Calculated properties

Within r2SCAN on HSE06 geometries, a pair made of a Be substitutional on Si and a Sc substitutional on Si (Be_Si–Sc_Si) in 4H-silicon carbide in P6_3mc, no. 186 (4H polytype, charge -2, spin 1/2, on the hexagonal site of Si and the quasi-cubic site of Si, about Cs symmetry, nucleus: C with 3 Si at 1.87 to 1.88 Å, 1 Be at 1.92 Å and 1 Sc at 2.79 Å, 3.2 Å from the atom with the most spin) is found to have a site spin magnetisation (Voronoi-cell integration) of 0.024 electrons.
Within r2SCAN on r2SCAN+rVV10 geometries, a C atom (bonded to O and 2 C; one of 2 alike) of intact adsorbed acetylacetone (enol) on hydroxylated m-HfO2(-111) surface with terminal OH, bridging OH and H2O coverages of 2.3, 2.3 and 2.3 nm⁻² (coverage 0.76 per nm²) (remark: at best metastable, as a reacted form is lower) is found to have a ground-state q_Bader(C) of 0.79 e and a max–min spread in initial-state C 1s chemical shifts among like atoms of 0.09 eV.
C at a vacancy trap on the Nb sublattice of trigonal diniobium nitride (Nb2N) in P-31m, no. 162 (C next to 5 Nb and 2 N, including the vacancy's formation, C taken from diamond, removed Nb referred to the pure element) was studied in RPBE on rescaled r2SCAN geometries (remark: not checked against measurements; a site further from the vacancy may bind it more), where its solution energy E_sol excluding zero-point energy equals 2.23 eV.
Within HSE06 hybrid DFT, a pair made of a Fe substitutional on Ga and a Hf substitutional on Ga (Fe_Ga–Hf_Ga) in monoclinic gallium oxide (charge +1, spin 5/2, on the Ga site with 6 O at a mean 2.00 Å and the Ga site with 6 O at a mean 2.00 Å, about C1 symmetry, nucleus: O with 3 Ga at 1.87 to 2.10 Å and 1 Fe at 2.05 Å, 2.05 Å from the atom with the most spin) is found to have a ¹⁷O HFC principal value A_ii (lowest in magnitude) of -6.90 MHz, an oxygen-17 hyperfine interaction tensor eigenvalue with the middle absolute value of -7.13 MHz, a largest-magnitude principal value of the ¹⁷O hyperfine tensor of -15.8 MHz and a core spin-polarisation contribution to A_iso(¹⁷O) of 2.35 MHz.
Within HSE06//r2SCAN+rVV10, the removal of one surface atom as GeF(g) on H-terminated Ge(111) (one H per top Ge atom) with 4.8 H per nm² replaced by F (1.25 nm² cell) (remark: not checked against measurements; an upper bound; its electronic state is in doubt) is found to have a minimum removal energy over the sites sampled, any ligands coming from the surface of 4.55 eV.
Within HSE06 hybrid DFT, Cd on C's site in Si2CN4 in Aea2 (remark: a charge may not be stable; the carriers may be the host's own; the host's gap may be too narrow) is found to have a trap level E_t − E_v (3+/4+) of 0.26 eV and a trap depth E_c − E_t (3+/4+) of 5.52 eV.
Within rev-vdW-DF2 with HSE06 band edges, Mg on Al's site in Al8SbAs7 in F-43m (an ordered alloy, on the 16e site with 3 As + 1 Sb neighbours at a mean 2.49 Å, with the pure elements as reservoirs) (remark: not checked against measurements) is found to have a midgap formation energy of 0.57 eV and a stable charge state q at midgap E_F of -1 e.
A pair made of a F substitutional on O and an O antisite on the N site (F_O–O_N) in sinoite (disilicon dinitride oxide) (charge +1, spin 1/2, about C1 symmetry, nucleus: F with 1 Si at 1.66 Å, part of the defect, 2.15 Å from the atom with the most spin) was studied in DD-PBE0 on HSE06 geometries (remark: this charge is never the stable one), where its a_iso(¹⁹F) equals 984 MHz, its anisotropic ¹⁹F hyperfine constant b (A∥ = a + 2b) equals 141 MHz and its site spin magnetisation (Voronoi-cell integration) equals 0.122 electrons.
N-for-S substitution in a freestanding 1T-phase SnS2 monolayer was studied in r2SCAN+rVV10 with spin–orbit coupling (remark: such values missed their lab check), where its trap level E_t − E_v (0/2+) equals -0.12 eV, its trap depth E_c − E_t (0/2+) equals 2.08 eV and its ε(+2/0) vs. vacuum equals -7.23 eV.
an N vacancy decorated with 2 F atoms in the interfacial region of Al2O3 on GaN(0001) (0.9 Å into the GaN from interface 2, the N face, (000-1), of GaN against Al2O3) was studied in r2SCAN meta-GGA (remark: one site in one model; includes a wider rearrangement of the stack; its depth differs with its charge; not checked against measurements), where its binding energy (positive if bound) relative to 2 separate atoms of interstitial F 5.1 Å into the GaN (Fermi level at mid-gap of GaN) equals 7.83 eV and its binding energy (positive if bound) relative to 2 separate atoms of interstitial F 5.1 Å into the GaN (Fermi level at the CBM of GaN) equals 5.47 eV.
Within HSE06 hybrid DFT, interstitial-type O defect near the interface of a monoclinic HfO2(001) layer on non-crystalline SiO2 (0.3 Å into the monoclinic HfO2 from interface 2, bonded to 2 O at charge +2, bonded to 2 Hf + 1 Si at charge -2, Fermi level at the VBM of monoclinic HfO2, against O2 molecules) (remark: one site in one model; the defect moves or rebonds away from this site; its depth differs with its charge; not checked against measurements) is found to have an E_f (q = +1) of -0.97 eV.
an orthorhombic (Pca2_1) Hf0.5Zr0.5O2(001) ferroelectric capacitor with Ti-terminated TiN(111) electrodes at zero bias (8 cation planes thick, ordered alloy, at +1% biaxial strain, rock-salt TiN strained to fit the film, abrupt single-domain model, polarization counted from cubic fluorite) was studied in r2SCAN+rVV10 (remark: this method missed its lab check; includes any change in the interface's bonding), where its electron barrier change ΔΦ_n upon polarization switching (away from the electrode minus toward it) equals 0.11 eV and its effective screening length equals 0.010 angstrom.
Within r2SCAN+rVV10, polar Pca2₁ Hf0.5Zr0.5O2 containing Tb on 6.25% of cation sites together with compensating O-site vacancies on 1.56% of O sites (stress-free, one quasi-random Hf15Zr15Tb2O63 cell, single domain, axis 1 the long one and 3 along the polarization as counted from fluorite) (remark: not checked against measurements) is found to have a piezoelectric stress constant e33 of -1.49 C/m2, a piezoelectric stress constant e31 of -1.34 C/m2, a piezoelectric stress constant e32 of -1.63 C/m2, a piezoelectric stress constant e15 of -0.19 C/m2 and a piezoelectric stress constant e24 of 0.65 C/m2.
Within rev-vdW-DF2, Ta_Ni in FM Ni(100) (site depth 3.4 Å) is found to have a h_Ta above the clean-surface top atomic plane of -3.40 angstrom, a distance of Ta from the ideal lattice position of 0.05 angstrom, a Ta–Ni nearest-neighbour distance of 2.49 angstrom, an AIM atomic charge q_Ta of 1.22 e, a slab magnetic moment change of -4.5 Bohr magnetons and a maximum host-atom displacement of 0.12 angstrom.
the aqueous cleavage of the Ge-Si bond of Ge(OH)3-SiH3 (a cluster model of SiGe) by HF (3 further explicit waters, etchant at 1 mol/L, associative path) was studied in ωB97M-V/SMD//B3LYP-D4 (remark: this method missed its lab check), where its free energy of the pre-reaction complex with respect to the isolated reactants at 25 °C equals 17.7 kJ mol⁻¹.
a shorted capacitor of polar (Pca21) Hf0.5Zr0.5O2 (001) on Ti-ended TiN(111) and under Ir(111) (8 cation planes thick, ordered alloy, rock-salt TiN and fcc Ir strained to fit the film, abrupt single-domain model, polarization counted from cubic fluorite, polarized toward the top interface) was studied in LDA on r2SCAN+rVV10 geometries (remark: not checked against measurements; the top electrode is strained by up to 6.9%), where its out-of-plane electric field E_film (negative if opposed to the polarization P) equals 9.2 MV/cm.